Calculated properties

Crystal	Case	Theory	Remark	Result
amorphous InGaZnO4 of low density (5.24 g/cm³)	Ga atom (neighbours O at 1.84, 1.85, 1.89 and 2.03 Å; nearest metal In at 3.02 Å; 1.76 Å from the defect) at an O vacancy (charge +1; the missing O was bonded to 2 Ga and 1 Zn; nearest metals Ga at 1.8 Å, Ga at 1.8 Å, Zn at 2.2 Å, Ga at 3.2 Å and In at 3.4 Å)	r²SCAN	a learned potential made the glass; this form is never the stable one in HSE06	s contribution to the local spin moment in the PAW sphere 0.028 electrons; p spin population ρp inside the atom's PAW sphere 0.038 electrons; d-orbital spin population in the atom's PAW sphere 0.011 electrons
amorphous In-Ga-Zn oxide (In:Ga:Zn = 3:1:1)	In atom (neighbours O at 2.04, 2.21, 2.21, 2.23 and 2.29 Å; H at 1.90 Å; nearest metal In at 3.02 Å; 1.9 Å from the defect) at an O vacancy holding one H (charge 0; as H on metal; the missing O was bonded to 3 In; nearest metals In at 1.9 Å, In at 2.1 Å, In at 2.5 Å, Zn at 2.6 Å and In at 3.6 Å)	LAK on r²SCAN geometries	a learned potential made the glass; this form is never the stable one in HSE06	s contribution to the local spin moment in the PAW sphere 0.006 electrons; p spin population ρp inside the atom's PAW sphere 0.009 electrons; d-orbital spin population in the atom's PAW sphere 0.003 electrons
amorphous GaZnO_x (Ga/Zn = 1/5)	H atom (neighbours Zn at 1.73 Å (which has 4 O), Zn at 1.80 Å (4 O); nearest O at 2.47 and 2.67 Å) at interstitial H (charge 0; as H on metal; nearest metals Zn at 1.7 Å, Zn at 1.8 Å, Zn at 3.0 Å, Zn at 3.2 Å and Zn at 3.3 Å)	HSE06 on r²SCAN geometries	a learned potential made the glass; this form is never the stable one in HSE06	s contribution to the local spin moment in the PAW sphere 0.194 electrons
amorphous In-Ga-Zn-O (In:Ga:Zn = 1:3:2)	Zn atom (neighbours O at 1.93, 1.99, 2.06, 2.11 and 2.14 Å; nearest metal Ga at 2.81 Å; 4.71 Å from the defect) at an O vacancy (charge +1; the missing O was bonded to 2 Ga and 1 Zn; nearest metals Ga at 1.6 Å, Zn at 1.9 Å, Ga at 2.5 Å, Ga at 3.0 Å and In at 3.5 Å)	LAK on r²SCAN geometries	a learned potential made the glass; it may ionize in a larger cell; this form is never the stable one in HSE06	s contribution to the local spin moment in the PAW sphere 0.005 electrons; p spin population ρp inside the atom's PAW sphere 0.003 electrons; d-orbital spin population in the atom's PAW sphere 0.001 electrons
amorphous In-Ga oxide (In:Ga = 1:5)	O atom (neighbours Ga at 1.85 Å (which has 3 O), Ga at 1.93 Å (5 O), Ga at 2.04 Å (6 O); 3.45 Å from the defect) at interstitial H (charge 0; as a hydroxyl; nearest metals Ga at 2.1 Å, Ga at 2.4 Å, In at 2.7 Å, Ga at 2.7 Å and Ga at 3.3 Å)	LAK on r²SCAN geometries	a learned potential made the glass; this form is never the stable one in HSE06	s contribution to the local spin moment in the PAW sphere 0.006 electrons; p spin population ρp inside the atom's PAW sphere 0.060 electrons
amorphous InZnO_x (In/Zn = 1/5)	H atom (neighbours Zn at 1.69 Å (which has 4 O), Zn at 1.73 Å (3 O); nearest O at 2.31 and 2.50 Å) at interstitial H (charge 0; as H on metal; nearest metals Zn at 1.7 Å, Zn at 1.7 Å, Zn at 2.4 Å, Zn at 2.7 Å and Zn at 2.8 Å)	r²SCAN	a learned potential made the glass; this form is never the stable one in HSE06	s contribution to the local spin moment in the PAW sphere 0.139 electrons
amorphous In-Ga-Zn-O (In:Ga:Zn = 2:1:1)	In atom (neighbours O at 2.11, 2.15, 2.16, 2.24, 2.34 and 2.53 Å; nearest metal Ga at 3.14 Å; 2.52 Å from the defect) at interstitial H (charge 0; as H on metal; nearest metals Zn at 1.7 Å, In at 2.5 Å, Ga at 2.6 Å, In at 2.7 Å and In at 2.7 Å)	LAK on r²SCAN geometries	a learned potential made the glass; this form is never the stable one in HSE06	s contribution to the local spin moment in the PAW sphere -0.004 electrons; p spin population ρp inside the atom's PAW sphere -0.002 electrons; d-orbital spin population in the atom's PAW sphere 0.003 electrons
amorphous form of Ga2O3	O atom (neighbours Ga at 1.85 Å (which has 3 O), Ga at 1.87 Å (5 O), Ga at 1.95 Å (5 O); 3.43 Å from the defect) at an O vacancy holding one H (charge 0; as H on metal; the missing O was bonded to 3 Ga; nearest metals Ga at 1.8 Å, Ga at 2.2 Å, Ga at 2.2 Å, Ga at 3.0 Å and Ga at 3.2 Å)	r²SCAN	a learned potential made the glass; this form is never the stable one in HSE06	s contribution to the local spin moment in the PAW sphere 0.005 electrons; p spin population ρp inside the atom's PAW sphere 0.035 electrons
amorphous In-Ga-Zn oxide (In:Ga:Zn = 1:4:1)	Ga atom (neighbours O at 1.87, 1.89 and 1.90 Å; nearest metal Ga at 3.06 Å; 1.75 Å from the defect) with the most spin in its sphere at an O vacancy (charge +1; the missing O was bonded to 1 In and 2 Ga; nearest metals Ga at 1.8 Å, Ga at 2.0 Å, In at 3.1 Å, Ga at 3.2 Å and Zn at 3.3 Å)	r²SCAN	a learned potential made the glass; this form is never the stable one in HSE06	s contribution to the local spin moment in the PAW sphere 0.141 electrons; p spin population ρp inside the atom's PAW sphere 0.112 electrons; d-orbital spin population in the atom's PAW sphere 0.008 electrons
amorphous Ga-Zn oxide (Ga:Zn = 5:1)	Ga atom (neighbours O at 1.89, 1.90 and 1.99 Å; nearest metal Ga at 2.97 Å; 1.96 Å from the defect) with the most spin in its sphere at an O vacancy holding one H (charge 0; as H on metal; the missing O was bonded to 2 Ga and 1 Zn; nearest metals Ga at 1.9 Å, Ga at 2.0 Å, Zn at 2.3 Å, Ga at 3.2 Å and Ga at 3.3 Å)	HSE06 on r²SCAN geometries	a learned potential made the glass; it may ionize in a larger cell; this form is never the stable one in HSE06	s contribution to the local spin moment in the PAW sphere 0.249 electrons; p spin population ρp inside the atom's PAW sphere 0.140 electrons; d-orbital spin population in the atom's PAW sphere -0.001 electrons
amorphous In-Ga-Zn-O (In:Ga:Zn = 5:1:6)	Zn atom (neighbours O at 1.89, 2.04, 2.15, 2.19 and 2.47 Å; H at 1.78 Å; nearest metal Zn at 2.50 Å; 1.78 Å from the defect) at interstitial H (charge 0; as H on metal; nearest metals Zn at 1.8 Å, Zn at 1.8 Å, Zn at 1.8 Å, In at 2.9 Å and Zn at 3.3 Å)	r²SCAN	a learned potential made the glass; the structure isn't a minimum in HSE06; this form is never the stable one in HSE06	s contribution to the local spin moment in the PAW sphere -0.004 electrons; p spin population ρp inside the atom's PAW sphere -0.006 electrons; d-orbital spin population in the atom's PAW sphere 0.060 electrons
amorphous In-Ga-Zn-O (In:Ga:Zn = 1:2:1)	In atom (neighbours O at 2.10, 2.10, 2.11, 2.16 and 2.28 Å; nearest metal Zn at 2.91 Å; 2.39 Å from the defect) at an O vacancy (charge +1; the missing O was bonded to 1 In, 2 Ga and 1 Zn; nearest metals Ga at 1.8 Å, In at 2.4 Å, Ga at 2.4 Å, Zn at 2.4 Å and Ga at 3.5 Å)	HSE06 on r²SCAN geometries	a learned potential made the glass; this form is never the stable one in HSE06	s contribution to the local spin moment in the PAW sphere 0.005 electrons; p spin population ρp inside the atom's PAW sphere 0.004 electrons; d-orbital spin population in the atom's PAW sphere 0.004 electrons
amorphous GaZnO_x (Ga/Zn = 2/1)	Ga atom (neighbours O at 1.84, 1.89 and 1.89 Å; nearest metal Ga at 3.03 Å; 1.77 Å from the defect) with the most spin in its sphere at an O vacancy (charge +1; the missing O was bonded to 3 Ga; nearest metals Ga at 1.8 Å, Ga at 1.8 Å, Ga at 2.6 Å, Ga at 3.5 Å and Ga at 3.5 Å)	r²SCAN	a learned potential made the glass; this form is never the stable one in HSE06	s contribution to the local spin moment in the PAW sphere 0.124 electrons; p spin population ρp inside the atom's PAW sphere 0.107 electrons; d-orbital spin population in the atom's PAW sphere 0.006 electrons
amorphous In-Ga-Zn-O (In:Ga:Zn = 1:1:2)	Zn atom (neighbours O at 1.88, 1.90 and 1.99 Å; nearest metal Zn at 2.75 Å; 2.03 Å from the defect) at an O vacancy (charge +1; the missing O was bonded to 2 In and 2 Zn; nearest metals In at 2.0 Å, Zn at 2.0 Å, In at 2.5 Å, Zn at 2.6 Å and Zn at 3.5 Å)	LAK on r²SCAN geometries	a learned potential made the glass; this form is never the stable one in HSE06	s contribution to the local spin moment in the PAW sphere -0.005 electrons; p spin population ρp inside the atom's PAW sphere 0.010 electrons; d-orbital spin population in the atom's PAW sphere 0.023 electrons
amorphous GaZnO_x (Ga/Zn = 1/1)	Ga atom (neighbours O at 1.83, 1.93, 1.98, 2.13 and 2.16 Å; nearest metal Ga at 2.99 Å; 3.9 Å from the defect) at an O vacancy (charge +1; the missing O was bonded to 2 Ga and 2 Zn; nearest metals Ga at 1.8 Å, Ga at 1.8 Å, Zn at 2.3 Å, Zn at 2.4 Å and Zn at 3.5 Å)	r²SCAN	a learned potential made the glass; this form is never the stable one in HSE06	s contribution to the local spin moment in the PAW sphere 0.006 electrons; p spin population ρp inside the atom's PAW sphere 0.004 electrons; d-orbital spin population in the atom's PAW sphere 0.000 electrons
amorphous GaZnO_x (Ga/Zn = 1/2)	O atom (neighbours Ga at 1.83 Å (which has 3 O), Zn at 1.92 Å (4 O), Zn at 1.97 Å (4 O); 3.63 Å from the defect) at an O vacancy holding one H (charge 0; as H on metal; the missing O was bonded to 1 Ga and 3 Zn; nearest metals Ga at 2.0 Å, Zn at 2.0 Å, Zn at 2.3 Å, Zn at 2.6 Å and Ga at 3.5 Å)	LAK on r²SCAN geometries	a learned potential made the glass; this form is never the stable one in HSE06	s contribution to the local spin moment in the PAW sphere 0.008 electrons; p spin population ρp inside the atom's PAW sphere 0.068 electrons